Computed values

Ba3Bi2O6 (space group I4/mmm); a photodiode's simulation (drift-diffusion, with HSE06's gap and carriers and r2SCAN's spectrum) (remark: for evenly absorbed light, since the calculation absorbs none); photodiode 3 dB bandwidth: 1.80 GHz; saturation current density J_sat: 1103.1 A/cm²
MgGeAs2 (space group I-42d), wavelength: 670, thickness: 2500, diameter: 30, bias: 5, gap: HSE06, bands: semilocal, shift: 0.11; a photodiode's simulation (drift-diffusion from r2SCAN+rVV10 and HSE06, with an input set by hand) (remark: with an input set by hand); photodiode 3 dB bandwidth: 22.32 GHz; quantum efficiency η at λ = 670 nm: 92 %; bandwidth-efficiency product (BEP): 20.58 GHz; saturation current density J_sat: 3985.1 A/cm²
Ga2Sr2O5 (space group No. 46), wavelength: 248, thickness: 2000, diameter: 80, bias: 5, gap: HSE06, bands: semilocal, shift: 0.57; a photodiode's simulation (drift-diffusion from r2SCAN and HSE06, with an input set by hand) (remark: with an input set by hand); photodiode 3 dB bandwidth: 4.93 GHz; quantum efficiency η at λ = 248 nm: 100 %; bandwidth-efficiency product (BEP): 4.93 GHz; saturation current density J_sat: 699.1 A/cm²
Zn7HgTe8 (space group No. 216), wavelength: 670, thickness: 2500, diameter: 30, bias: 5, gap: HSE06, bands: semilocal; a photodiode's simulation (drift-diffusion, with HSE06's gap and AMSET on r2SCAN's bands); photodiode 3 dB bandwidth: 15.22 GHz; quantum efficiency η at λ = 670 nm: 100 %; bandwidth-efficiency product (BEP): 15.22 GHz; saturation current density J_sat: 1466.0 A/cm²
PbSb2O6-type CaSb2O6 (space group No. 162), wavelength: 193, thickness: 2000, diameter: 80, bias: 5, gap: HSE06, bands: semilocal; a photodiode's simulation (drift-diffusion, with HSE06's gap and AMSET on r2SCAN's bands); photodiode 3 dB bandwidth: 5.37 GHz; quantum efficiency η at λ = 193 nm: 100 %; bandwidth-efficiency product (BEP): 5.37 GHz; saturation current density J_sat: 375.8 A/cm²
Ca2ScIn2GaO8 (space group P21/m), wavelength: 193, thickness: 2000, diameter: 80, bias: 5, gap: HSE06, bands: semilocal; a photodiode's simulation (drift-diffusion, with HSE06's gap and AMSET on r2SCAN's bands); photodiode 3 dB bandwidth: 6.19 GHz; quantum efficiency η at λ = 193 nm: 100 %; bandwidth-efficiency product (BEP): 6.19 GHz; saturation current density J_sat: 753.4 A/cm²
zinc-blende InP (space group F-43m), wavelength: 670, thickness: 2000, diameter: 20, bias: 3, gap: HSE06, bands: semilocal; a photodiode's simulation (drift-diffusion, with HSE06's gap and AMSET on r2SCAN's bands); photodiode 3 dB bandwidth: 38.59 GHz; quantum efficiency η at λ = 670 nm: 100 %; bandwidth-efficiency product (BEP): 38.58 GHz; saturation current density J_sat: 3811.3 A/cm²
Bi2YO3Cl3 (space group No. 129), wavelength: 248, thickness: 2000, diameter: 80, bias: 5, gap: HSE06, bands: semilocal; a photodiode's simulation (drift-diffusion, with HSE06's gap and AMSET on r2SCAN's bands); photodiode 3 dB bandwidth: 1.71 GHz; quantum efficiency η at λ = 248 nm: 100 %; bandwidth-efficiency product (BEP): 1.71 GHz; saturation current density J_sat: 328.4 A/cm²
alpha-SnSe (space group Pnma), wavelength: 580, thickness: 500, diameter: 5, bias: 0, gap: HSE06, bands: semilocal; a photodiode's simulation (drift-diffusion, with HSE06's gap and AMSET on r2SCAN's bands); photodiode 3 dB bandwidth: 19.48 GHz; quantum efficiency η at λ = 580 nm: 100 %; bandwidth-efficiency product (BEP): 19.48 GHz; saturation current density J_sat: 2647.9 A/cm²
BiAl3In2Sb4 (space group No. 160), wavelength: 980, thickness: 1000, diameter: 20, bias: 1, gap: HSE06, bands: hse06; a photodiode's simulation (drift-diffusion, with HSE06's gap and carriers and r2SCAN's spectrum); photodiode 3 dB bandwidth: 41.08 GHz; quantum efficiency η at λ = 980 nm: 78 %; bandwidth-efficiency product (BEP): 32.18 GHz; saturation current density J_sat: 3620.4 A/cm²
OsAs2P2 (space group P21/c), wavelength: 650, thickness: 1000, diameter: 20, bias: 1, gap: HSE06, bands: hse06; a photodiode's simulation (drift-diffusion, with HSE06's gap and carriers and r2SCAN+rVV10's spectrum); photodiode 3 dB bandwidth: 16.05 GHz; quantum efficiency η at λ = 650 nm: 98 %; bandwidth-efficiency product (BEP): 15.78 GHz; saturation current density J_sat: 1611.0 A/cm²
Rb2Ce2S5 (space group Cmce); a photodiode's simulation (drift-diffusion, with HSE06's gap and carriers and r2SCAN+rVV10's spectrum); photodiode 3 dB bandwidth: 0.64 GHz; bandwidth-efficiency product (BEP): 0.64 GHz; saturation current density J_sat: 92.8 A/cm²; quantum efficiency η at λ = 850 nm: 100 %
AlGaZnO4 (space group No. 74), wavelength: 213, thickness: 1000, diameter: 30, bias: 2, gap: HSE06, bands: semilocal; a photodiode's simulation (drift-diffusion, with HSE06's gap and AMSET on r2SCAN's bands); photodiode 3 dB bandwidth: 29.91 GHz; quantum efficiency η at λ = 213 nm: 100 %; bandwidth-efficiency product (BEP): 29.91 GHz; saturation current density J_sat: 4636.5 A/cm²
HfNbN3 (space group R-3), wavelength: 355, thickness: 2000, diameter: 80, bias: 5, gap: HSE06, bands: semilocal; a photodiode's simulation (drift-diffusion, with HSE06's gap and AMSET on r2SCAN's bands); photodiode 3 dB bandwidth: 1.56 GHz; quantum efficiency η at λ = 355 nm: 100 %; bandwidth-efficiency product (BEP): 1.56 GHz; saturation current density J_sat: 1256.6 A/cm²
Ba8SrO9 (space group I4/mmm), wavelength: 248, thickness: 2000, diameter: 80, bias: 5, gap: HSE06, bands: semilocal; a photodiode's simulation (drift-diffusion, with HSE06's gap and AMSET on r2SCAN's bands); photodiode 3 dB bandwidth: 1.63 GHz; quantum efficiency η at λ = 248 nm: 100 %; bandwidth-efficiency product (BEP): 1.63 GHz; saturation current density J_sat: 558.6 A/cm²
W2HfO8 (space group No. 15), wavelength: 193, thickness: 1200, diameter: 40, bias: 3, gap: HSE06, bands: semilocal; a photodiode's simulation (drift-diffusion, with HSE06's gap and AMSET on r2SCAN's bands); photodiode 3 dB bandwidth: 1.70 GHz; quantum efficiency η at λ = 193 nm: 100 %; bandwidth-efficiency product (BEP): 1.70 GHz; saturation current density J_sat: 286.9 A/cm²
Sn9PbO20 (space group No. 10), wavelength: 355, thickness: 2000, diameter: 50, bias: 3, gap: HSE06, bands: semilocal; a photodiode's simulation (drift-diffusion, with HSE06's gap and AMSET on r2SCAN's bands); photodiode 3 dB bandwidth: 10.32 GHz; quantum efficiency η at λ = 355 nm: 100 %; bandwidth-efficiency product (BEP): 10.32 GHz; saturation current density J_sat: 706.9 A/cm²
Al32O47 (space group No. 1), wavelength: 193, thickness: 2000, diameter: 50, bias: 3, gap: HSE06, bands: semilocal; a photodiode's simulation (drift-diffusion, with HSE06's gap and AMSET on r2SCAN's bands); photodiode 3 dB bandwidth: 9.25 GHz; quantum efficiency η at λ = 193 nm: 100 %; bandwidth-efficiency product (BEP): 9.25 GHz; saturation current density J_sat: 748.1 A/cm²
Cd4SeS3 (space group No. 215), wavelength: 405, thickness: 500, diameter: 20, bias: 1.2, gap: HSE06, bands: semilocal; a photodiode's simulation (drift-diffusion, with HSE06's gap and AMSET on r2SCAN's bands); photodiode 3 dB bandwidth: 35.92 GHz; quantum efficiency η at λ = 405 nm: 99 %; bandwidth-efficiency product (BEP): 35.54 GHz; saturation current density J_sat: 6071.8 A/cm²
rocksalt BaO (space group No. 225), wavelength: 248, thickness: 2000, diameter: 80, bias: 5, gap: HSE06, bands: semilocal; a photodiode's simulation (drift-diffusion, with HSE06's gap and AMSET on r2SCAN's bands); photodiode 3 dB bandwidth: 1.63 GHz; quantum efficiency η at λ = 248 nm: 100 %; bandwidth-efficiency product (BEP): 1.63 GHz; saturation current density J_sat: 621.0 A/cm²
Bi12O20C (space group No. 146), wavelength: 248, thickness: 2000, diameter: 50, bias: 3, gap: HSE06, bands: semilocal; a photodiode's simulation (drift-diffusion, with HSE06's gap and AMSET on r2SCAN's bands); photodiode 3 dB bandwidth: 0.61 GHz; quantum efficiency η at λ = 248 nm: 100 %; bandwidth-efficiency product (BEP): 0.61 GHz; saturation current density J_sat: 97.6 A/cm²
InSbSe (space group No. 62), wavelength: 980, thickness: 1000, diameter: 20, bias: 1, gap: HSE06, bands: hse06; a photodiode's simulation (drift-diffusion, with HSE06's gap and carriers and r2SCAN+rVV10's spectrum) (remark: for evenly absorbed light, since the calculation absorbs none); photodiode 3 dB bandwidth: 8.30 GHz; saturation current density J_sat: 1133.0 A/cm²
Si19As4 (space group No. 156), wavelength: 850, thickness: 600, diameter: 5, bias: 1.2, gap: HSE06, bands: hse06; a photodiode's simulation (drift-diffusion, with HSE06's gap and carriers and r2SCAN's spectrum); photodiode 3 dB bandwidth: 72.26 GHz; quantum efficiency η at λ = 850 nm: 50 %; bandwidth-efficiency product (BEP): 35.80 GHz; saturation current density J_sat: 31105.4 A/cm²
AlYO3 (space group No. 185), wavelength: 193, thickness: 2000, diameter: 50, bias: 3, gap: HSE06, bands: semilocal; a photodiode's simulation (drift-diffusion, with HSE06's gap and AMSET on r2SCAN's bands); photodiode 3 dB bandwidth: 9.26 GHz; quantum efficiency η at λ = 193 nm: 100 %; bandwidth-efficiency product (BEP): 9.26 GHz; saturation current density J_sat: 948.3 A/cm²